Simulation summary

compound	space group	method	result
PbLiF₃	R3c	DFT-r2SCAN	net magnetic moment 0.00 μB/atom
lithium tetrafluoroborate (LiBF₄)	C222₁	DFT-r2SCAN	static dielectric constant 2.9
Sn₂Ca₂SrBa	P4mm	r2SCAN+rVV10	volume 37.0 Å³/atom
Rb2Zn2O3	Pbam	DFT-r2SCAN	net magnetic moment 0.00 μB/atom